Calculated properties

Crystal & Symmetry & Case & Functional & Remark & Result \\
\hline
W5Mo3 & P4/mmm & (110) surface, 8.9 Å film & WC & - & work function 4.5 eV \\
ramsdellite TiO2 & Pnma & Rh substituting for Ti, 1 in 8 & PET-OMat-S (machine-learned potential) & - & substitution energy E$_{sub}$ 7.3 eV \\
Zn$_2$SiO$_4$-V & Imma & indium atom occupying a zinc lattice site (site 2 of 3), 1 in 8 & rev-vdW-DF2 & doubtful: it includes the strain energy of another functional's geometry & substitution energy E$_{sub}$ 1.8 eV \\
Cu$_3$Si & Pmmn & - & HSE06 & - & density of states N(E) averaged over approximately E$_F$ ± 0.4 eV 0.215 states/eV per atom \\